DFT results

Pb substitutional at the Se site of freestanding single-layer 2H-MoSe2 was studied in dielectric-dependent range-separated hybrid r2SCAN (remark: the defect holds the carrier little better than the perfect sheet does; such values missed their lab check), where its (2-/1-) thermodynamic transition level above the valence band edge equals 2.53 eV, its (2-/1-) thermodynamic transition level below the conduction band edge equals -0.09 eV and its CTL (-1/-2) w.r.t. vacuum equals -3.46 eV.
Within HSE06, Bi substituting for Ti in tetragonal PbTiO3 (remark: spin-orbit coupling matters here, and is left out; the host's gap is unsure; this method missed its lab check) is found to have a (1-/1+) thermodynamic transition level above the valence band edge of 0.95 eV and a (1-/1+) thermodynamic transition level below the conduction band edge of 2.17 eV.